Formula & Space group & Theory & Result \\
\hline
rhombohedral La2Co7 & R-3m, #166 & r2SCAN + SOC & anisotropy field Ba 1.9 T \\
orthorhombic NiRh3Ga & Cmcm, #63 & r2SCAN + SOC & anisotropy field Ba 3.1 T; magnetic hardness parameter √(K/(μ₀M_s²)) 2.58 \\
monoclinic Ni8PdPt6 & C2/m, #12 & r2SCAN + SOC & anisotropy field Ba 19 T \\
orthorhombic YFeNi4 & Cmmm, #65 & r2SCAN + SOC & anisotropy field Ba 1.4 T \\
tetragonal Ni3Ir & I4/mmm, #139 & r2SCAN + SOC & anisotropy field Ba 49 T \\